We ran DFT (LDA) on niobium replacing tungsten (NbW) (next to 6 Mo and 2 W) in W₅Mo₇ (C2/m) (1/15 substitution) (remark: doubtful: it includes the strain energy of another functional's geometry) and found that its substitutional energy is -0.37 eV.
We ran DFT (r2SCAN) on Na substituting for Nb (site 1 of 3) in BaNb7O9 (P4/mmm) (1 in 14) and found that its substitutional energy is 0.94 eV.